DFT results

HfMoSi (space group #62); PET-OMat-S (machine-learned potential); ΔH_f: -0.70 eV atom⁻¹
InGa2Sb3 (space group #156); PET-OMat-S (machine-learned potential); VRH shear modulus G: 22.18 GPa; polycrystalline Young's modulus (Hill): 56.14 GPa; elastic stiffness coefficient c11: 72.04 GPa; elastic stiffness coefficient c12: 25.14 GPa; elastic stiffness coefficient c13: 20.76 GPa; elastic stiffness coefficient c33: 81.58 GPa